Calculated properties

| Formula | Symmetry | Case | Theory | Remark | Highest zone-center phonon frequency [cm⁻¹] |
|---|---|---|---|---|---|
| orthorhombic Sn2GePb5 | #35 | - | PET-OMAD-S (machine-learned potential) | without LO-TO splitting | 183 |
| W | Pm-3n | +0.75% biaxial strain in the (001) plane | r²SCAN | without LO-TO splitting | 248 |